* HI(a) → H(a) + I(a) step on a tetragonal MoSi$_2$(112) slab with Si termination and a pre-existing O adlayer of 14.5 atoms per nm², slab area 1.24 × 10⁻¹⁴ cm² per cell: RPBE//rev-vdW-DF2 (remark: the surface itself rearranges; the layer has a lower arrangement that the search missed; may include a further rebuilding of the surface; the products may have a lower form, or attract) E$_a$ of the reverse step, with the products adsorbed apart as the reference 1.72 eV
* α-cristobalite SiO$_2$(101) with single silanols (one OH per surface Si) at 4.9 per nm², reaction O-Hf(C5H5)(NMe2)2* + H2 → O-HfH(C5H5)(NMe2)* + HNMe2 (co-reactant's ligand exchange; following O-H* + HfCp(NMe2)3 → O-Hf(C5H5)(NMe2)2* + HNMe2; the grafted Hf is bonded to one O of the surface), slab model with a 1.63 nm² lateral cell: ωB97M-V//r2SCAN+rVV10 (remark: not checked against measurements) precursor-state adsorption energy before reaction (negative = bound) -0.06 eV
* Si–Si bond breaking by F⁻ attack on Si(OH)$_2$F-SiH$_3$ in water (cluster model for Si), 3 additional explicit water molecules, 1 M etchant, associative pathway, not the lowest path found: LC-ωPBE-D3(BJ)/SMD//B3LYP-D4 (remark: this method missed its lab check) ΔG‡ at 25 °C (maximum rise in G from the reactants or any prior minimum) 76.6 kJ/mol
* gas-phase addition of Si$_2$H$_6$ to RuO$_4$ to form RuO$_2$(SiH$_3$O)$_2$: ωB97X-D3(BJ) Hirshfeld atomic charge on ruthenium in reactant 1 1.07 e, bond length r(Si–Si) for the reacting bond of reactant 2 2.33 Å, Mayer bond order for the Si-Si bond of the second reactant that undergoes reaction 0.95, Hirshfeld charge q(Si) at the reaction centre of the second reactant 0.2 e